Computed values

## bare Ru(0001) surface, surface Ru atom (bonded to 9 Ru, and to 2 C of the adsorbate; 0.3 Å above the adsorbate-free surface's top heavy atom) beside reacted W(CO)6 (split into C5O5W (on Ru) and CO (on Ru)), surface concentration Γ = 0.99 nm⁻²
r2SCAN on r2SCAN+rVV10 geometries results
remark: other products may be lower
ground-state partial charge on Ru from Bader analysis: 0.19 e
atoms-in-molecules (AIM) charge on Ru with the core vacancy present and its charge counted: -0.12 e

## bare Mo(110) surface, Ru atom (in O2Ru; bonded to 2 O, and to 4 Mo of the surface) of reacted RuO4 (split into ORu (on Mo) and 3 × O (on Mo)), surface concentration Γ = 0.89 nm⁻²
r2SCAN on r2SCAN+rVV10 geometries results
remark: other products may be lower
ground-state partial charge on Ru from Bader analysis: 0.04 e
atoms-in-molecules (AIM) charge on Ru with the core vacancy present and its charge counted: -0.11 e
adsorbate's uptake of Bader electrons in response to core ionisation (overstates the charge transfer): 1.08

## pristine RuAl(110), Ru atom (bonded to 6 C, and to 2 Al and 2 Ru of the surface) of intact adsorbed (2,4-dimethylpentadienyl)(ethylcyclopentadienyl)ruthenium, surface concentration Γ = 1.00 nm⁻²
r2SCAN on r2SCAN+rVV10 geometries results
remark: partly dissociated, with a bond stretched by over 18%
ground-state partial charge on Ru from Bader analysis: -0.12 e
atoms-in-molecules (AIM) charge on Ru with the core vacancy present and its charge counted: -0.37 e
adsorbate's uptake of Bader electrons in response to core ionisation (overstates the charge transfer): 0.99

## single Ru atom on freestanding monolayer h-BN with one N vacancy, binding site reached from above the sheet
r2SCAN+rVV10 results
QB(Ru): -0.45 e
Hirshfeld spin moment of Ru: 0.93 Bohr magnetons
total magnetization: 1 Bohr magnetons
closest Ru–B distance: 1.97 angstrom